Computed values

Crystal	System	Theory	Remark	Result
Si(100)-2×1 saturated with one NH2 and one H per dimer (NH2 groups aligned on one side of the row)	band of the antisymmetric deformation of CH3 bonded to C (mixed with the antisymmetric deformation of CH3 bonded to N; scissor of CH2 bonded to C and N; 7 modes per cell) at the reacting site after the step N-H* + Hf(NEtMe)4 → N-Hf(NEtMe)3* + HNEtMe, simulation cell of 1.2 nm²	r²SCAN+rVV10	the product may have lower forms	participation of the named motion in the band 61 %
bulk diffusion of Cu in fcc Ir	-	RPBE	the same calculation in r2SCAN missed its lab check	E(substitutional Cu) − E(most stable Cu state there) 0.00 eV; substitutional copper–iridium vacancy pair energy relative to the most stable copper state there 1.57 eV
c-BN	V_B-Si_B complex, charge state 0, S = 1, approximately Cs symmetry	PBEsol on HSE06 geometries	-	net unpaired spin on all boron atoms combined 0.03 electrons; net unpaired spin on all nitrogen atoms combined 1.96 electrons; net unpaired spin on all silicon atoms combined 0.01 electrons
amorphous gallium zinc oxide with an atomic Ga:Zn ratio of 1:2	O atom (bonded to 1 Ga and 2 Zn; 3.78 Å from the defect) at interstitial H (charge -1; as a hydroxyl; nearest metals Zn at 2.5 Å, Ga at 2.5 Å, Zn at 2.6 Å, Zn at 2.7 Å and Zn at 3.0 Å)	r²SCAN	such values missed their lab check; a learned potential made the glass; metals trap two of the electrons, and in HSE06 such forms are almost never as stable as charge +1; includes a lasting rearrangement of the glass	¹⁷O NMR quadrupolar coupling parameter C_Q 3.88 MHz; asymmetry parameter η of the electric field gradient tensor 0.78
clean (110) face of GeO2 in the tetragonal rutile structure	etch step NF3(g) → F (on 1 Ge) + NF2 (on 1 O) (NF3 breaking its N-F bond), in-plane cell area of 1.07 nm²	rev-vdW-DF2//r²SCAN+rVV10	not checked against measurements; sensitive to the slab's thickness	intrinsic activation barrier (referenced to the adsorbed reactants) 0.25 eV; ETS (relative to separated reactants) -0.04 eV; reverse barrier height 1.50 eV; ΔE‡_overall (maximum of Ej − Ei with state j after state i) 0.25 eV
H2 on the Al-terminated (110) surface of Al3Ti precovered with 8.6 I/nm²	A = 1.4 nm²	rev-vdW-DF2	this method missed its lab check on clean surfaces; the surface itself rearranges; the layer rearranges into a lower form than its reference; the layer has a lower arrangement that the search missed; the search may have missed a lower arrangement of the layer; may include a further rebuilding of the surface	energy of adsorption (negative = exothermic) -0.07 eV; E_ads − E_ads(clean surface), positive if weaker -0.01 eV
borophosphosilicate glass with three B and two P to 14 Si (modelled as Si28B6P4O75)	reaction B-O + H2S → B-SH + H-O of one molecule with one B-O bond, at one 1.36 Å bond picked as typical, with the attacked B bonded to 3 O, and the leaving O to 1 B and 1 Si at an angle of 137° to the bond	PBE0-D3(BJ) on r²SCAN+rVV10 geometries	not checked against measurements; the glass is a bond-switching model	ΔE(free molecule + empty glass → pre-reaction complex) 0.05 eV
InN (P63mc) with S on 1.39% of the N sites (4.5×10²⁰ cm⁻³)	periodic array of neutral dopants, at the undoped r2SCAN lattice, no spin-orbit coupling	LAK on r²SCAN geometries	not checked against measurements	EF − E_CBM 1.168 eV